Calculated properties

r2SCAN run on AlN (space group P63mc), cleavage through a sheet of Sb on N sites in the (10-10) plane, wurtzite structure, 1.62 Sb per nm² or 1 per 4 primitive cells of the plane, neutral cell, cut between atomic planes 1.79 Å apart, with Al and N outermost on both sides, with Sb on the relaxed surface after cleaving (remark: may depend on the slab's thickness; may be a surface state) finished: depth of the highest filled level below the vacuum level (of the face with Sb) = 4.83 eV
harmonic transition-state theory on r2SCAN+rVV10//rev-vdW-DF2 run on elementary step N₂H₄* ⟶ NH₂NH* + H* on a Ru(101̄5) surface precovered with 4-isopropyltoluene at 0.6 nm⁻², 1.69 nm² cell, cymene: p-cymene (remark: the same calculation in rev-vdW-DF2 missed its lab check on clean surfaces' barriers; the search may have missed a lower arrangement of the layer; any barrier to entering the layer is left out) finished: log10 of the reaction probability per collision from the gas (300 °C, if the layer doesn't block it) = 0.0
optB88-vdW//rev-vdW-DF2 run on the reaction AlH2(CH3)* → AlH(CH3)* + H* on Al-terminated Ni2Al3(10-11) (remark: this method puts whole depositions too far uphill) finished: reaction energy (each species adsorbed separately) = -0.06 eV
HSE06 ΔSCF on r2SCAN geometries run on wurtzite beryllium oxide (space group P6₃mc, No. 186), (F_O + Li_Be) complex, charge 0, atom: O with 3 Be at 1.58 to 1.59 Å and 1 Li at 1.79 Å, 1.8 Å from the defect (remark: such values missed their lab check) finished: core-level O 1s binding-energy shift (relative to the perfect crystal) = -0.89 eV
B3LYP-D4/C-PCM run on first transition state in the aqueous cleavage of the Ge-Ge bond of Ge(GeH3)(OH)F-GeH3 (a cluster model of germanium) by water, 3 further explicit waters, in pure water, associative path; at this point: Ge-O forms and 2 H transfers finished: Ge-Ge distance (bond to the leaving group) = 2.441 Å, magnitude of the imaginary frequency = 710 cm-1, Ge-O distance (forming bond) = 1.987 Å, angle between the forming bond and the bond to the leaving group = 93 degrees
HSE06 run on amorphous HfO2 on amorphous In2O3, O atom (bonded to 1 N at 1.31 Å and 2 In at 2.26 to 2.34 Å; bonded to the added N; 1.7 Å into the amorphous In2O3 from the interface) at an O vacancy with 2 N in place of 2 O beside it (charge +5; spin moment 1 μB; 0.7 Å into the amorphous In2O3 from the interface) in a stack (remark: one small model of the interface; includes a wider rearrangement of the stack; an unsure alignment; atoms move off their sites; the defect has rebonded away from its first site) finished: intrinsic-atomic-orbital (IAO) charge of O (ground state) = -0.43 e
r2SCAN+rVV10 run on amorphous SiO₂ with 4.1 OH/nm², band of the rock of CH3 bonded to N (mixed with the antisymmetric N-C stretch of CH3 bonded to N; the 4th highest in wavenumber of 4 such; 4 modes per cell) at the reacting site after the step O-H* + SiMe2(NMe2)2 → O-SiMe(NMe2)2* + CH4, 1.5 nm² cell (remark: such values missed their lab check in r2SCAN+rVV10; one small patch, and a learned potential made the glass; the product may have lower forms) finished: harmonic wavenumber (intensity-weighted mean) = 1086 cm-1, harmonic wavenumber with D in place of H = 840 cm-1
LAK on r2SCAN geometries run on In-Ga-Zn oxide (amorphous, 1:3:2 metal atomic ratio), In atom (bonded to 6 O; 3.65 Å from the defect) at an O vacancy (charge 0; the missing O was bonded to 2 Ga and 1 Zn; nearest metals Ga at 1.5 Å, Ga at 1.5 Å, Zn at 2.0 Å, Ga at 2.9 Å and Zn at 3.5 Å) (remark: such values missed their lab check, which had only other elements; a learned potential made the glass) finished: quadrupole coupling C_Q of ¹¹⁵In = 114 MHz
r2SCAN+rVV10 run on polar o-phase (Pca21) Hf₀.₅Zr₀.₅O₂ (001) film with 6 layers of metal ions and vacuum on both sides, polar axis c, Hf and Zr in alternate planes, 1×2 cell, with 2 × (OH⁻ added on the positive face and H⁺ added on the negative face), doped with 1 Ta for Hf and 1 N for O per 53 Å² cell, dopants in the outermost cation layer at the polarization's negative face (remark: not checked against measurements; sensitive to the arrangement of H) finished: change on doping in the vacuum-level step (polarization's positive face minus polarization's negative face) = -1.04 eV
r2SCAN-D4//ωB97X-D3(BJ) run on gas-phase protolysis Ru(MeCp)2 + HCl → Ru(MeCp)Cl + MeCpH, MeCpH: 1-methylcyclopentadiene (remark: the same calculation in ωB97M-V missed its lab check on transition metals' reaction enthalpies) finished: reaction enthalpy at 298 K = 181.0 kJ/mol
r2SCAN-D4/SMD//B3LYP-D4 run on In-P bond oxidation in an aqueous medium with Br₂ as the oxidizing agent (InP represented by an In(OH)₂(H₂O)-PH₂ cluster), 3 further explicit waters, etchant at 1 mol/L, multistep oxidation (remark: this method missed its lab check; no saddle was found, so a constrained structure stands in for it; in ωB97M-V/SMD it lies below a neighboring minimum, so is no barrier from that side; includes the metal's uptake of water; the metal may hold too few waters) finished: Gibbs energy of the second transition state relative to the separated reactants (P-Br forms, 25 °C) = -170.3 kJ/mol
HSE06 on r2SCAN geometries run on initially bare monoclinic HfO2(-111), then modified (O replaced by 2 F: 0.8 per nm²), recoil ejection of HfF2 from the surface, kick along the outward normal to the group HfF2 as a whole with ligands that it shared with its neighbours, which has 5 Hf-O and 3 F-Hf bonds to the surface and whose Hf lies 1.23 Å below the highest atom, 1.31 nm² cell at 0 K (remark: not checked against measurements) finished: frozen-atom removal energy (to take neutral HfF2 far away with every atom frozen) = 21.72 eV